First-principles data

parallel-stacked BN bilayer with the top-layer anions directly above the bottom-layer cations, at +1% biaxial strain, sites lettered from the bottom, anions in capitals
functional: HSE06-D3(BJ) on r2SCAN+rVV10 geometries
remark: not checked against measurements
electrostatic potential jump from the vacuum below to the vacuum above: 114.9 mV

AbbA CaB-stacked parallel SnS2-on-GaSe heterobilayer, sites lettered from the bottom, anions in capitals, strained to a common lattice
functional: optB86b-vdW
remark: not checked against measurements
electrostatic potential jump from the vacuum below to the vacuum above: -67.8 mV
interlayer shear frequency ω_S in the rigid-layer model: 15.7 cm⁻¹
interlayer breathing mode frequency in the rigid-layer approximation: 28.4 cm⁻¹

rhombohedral-stacked WSe2 bilayer in the AbA BcB configuration, sites lettered from the bottom, anions in capitals
functional: rev-vdW-DF2
remark: not checked against measurements
electrostatic potential jump from the vacuum below to the vacuum above: -53.3 mV
interlayer shear frequency ω_S in the rigid-layer model: 14.9 cm⁻¹
interlayer breathing mode frequency in the rigid-layer approximation: 25.4 cm⁻¹
VB1–VB2 splitting at K: 61 meV
difference in mean electrostatic potential at the atomic sites (upper layer minus lower): -51.4 mV

6L-MoS2 in the AbA-BcB-AbA-BcB-AbA-BcB configuration, sites lettered from the bottom, anions in capitals
functional: HSE06-D3(BJ) on r2SCAN+rVV10 geometries
remark: not checked against measurements
electrostatic potential jump from the vacuum below to the vacuum above: -49.1 mV
2D sheet polarization normal to the plane (positive toward the top): -0.435 pC/m